Computed values

K2Cu5P3 [R3m], ion: Cu, by: vacancy / the learned potential PET-MAD (on structures that it relaxed and DFT didn't) / E_m for Cu vacancy migration (ML potential) 0.16 eV
KCuTe2 [P4/nmm], ion: Cu, by: vacancy / the learned potential PET-MAD (on structures that it relaxed and DFT didn't) / E_m for Cu vacancy migration (ML potential) 0.51 eV